isolated system of one neutral sodium atom and one neutral hafnium atom, lowest electronic state found, head-on collision, by centre-of-mass energy by scalar-relativistic ωB97M-V (remark: not checked against measurements) -> classical turning point at 300 eV 0.735 Å, classical turning point at 1000 eV 0.522 Å, classical turning point at 3000 eV 0.3587 Å